Simulation summary

DFT (r2SCAN) run on Zr3Co4Al8 in Fm-3m (remark: the magnetic order is undecided) finished: magnetic moment per atom = 0.01 Bohr magnetons per atom
HSE06 with spin-orbit coupling where it matters, at 300 K run on ZnBe₃Se₄ in Pmn2₁, #31, carriers: holes finished: valence-band DOS effective mass m_d* from HSE06 = 0.59 m_0